We ran r2SCAN+rVV10 on cobalt-site zinc (Zn_Co) (site 2 of 3) in Co5La2B4 (Fmmm, orthorhombic) (on 1 of 15 sublattice sites) and found that its electronic DOS in a window of about ±0.4 eV centered on the Fermi energy is 0.451 states/eV per atom.